Calculated properties

BaGaGe [P6_3/mmc], (10-14) slab by r2SCAN (remark: on (10−14), O next to Ba and Ga, H to Ge) → energy of H2O's fragments side by side in r2SCAN -1.38 eV
LiErW2O8 [P2/c] by r2SCAN (remark: 4f moments left out) → net moment 0.00 μB per atom
Na2IrO3 [C2/m], (10-1) surface by r2SCAN → surface energy 0.94 J/m²
Ga8SbAs7 [F-43m] by r2SCAN → net moment 0.00 μB per atom
Lu3InN2 [P6_3/mmc], neutral nitrogen vacancy (V_N) by r2SCAN → change of the net moment by a vacancy 0.00 μB
Fe2Co3Ga [P-3m1] by r2SCAN → bulk modulus 209 GPa
Ca7ZnZr8(BO3)16 [R-3], (10-14) slab by r2SCAN → surface energy 0.93 J/m²
Cu5Ge2 [Cmcm], fluorine interstitial (F_i) by r2SCAN (remark: with the framework broken) → binding energy of one added F atom 1.46 eV
BaIn2P2 [P2_1/m] by HSE06 → computed least direct gap 0.95 eV, computed band gap with spin-orbit coupling 0.95 eV
BeTe [F-43m], Sb on Te's site by r2SCAN, against HSE06's band edges → defect's acceptor level, above the valence-band top 0.69 eV, defect's deepest level, from the nearer band edge 0.69 eV
Fe4Ti2O9 [Cc] by r2SCAN+U → volume 10.4 Å³ per atom
BaRu2Ge2 [Fddd] by r2SCAN → density 7.44 g/cm³, energy above competing phases -124 meV/atom, cohesive energy 5.01 eV/atom, states at Fermi level 0.27 per eV per atom